Simulation summary

Compound, System, Functional, Remark, Difference in outward supercell dipole between the transition state and the starting surface (TS minus surface) [e Å], Transition-state Hirshfeld charge of the reacting silicon atom [e], "Δμz per cell (surface with adsorbed products − initial surface, z pointing out of the surface) [e Å]"
"H-covered Si0.5Ge0.5(100) surface (2×1, 1 H on each dimer atom)", "etch step H2O2(g) → H2O (near the surface, with no covalent bond to it) + O (on the site's neighbour Si and a further Ge), with the surface's Si-Ge parted (the first reaction of H2O2 near the Si-Si back bond of (*Ge)(*GeH)(*Si)SiH), at a site with one Si that starts bonded to Si at 2.36, Si at 2.36, Si at 2.39 and Ge at 2.41 Å, 1.22 nm² cell", r2SCAN+rVV10, one random arrangement of the alloy, 0.08, 0.05, -0.01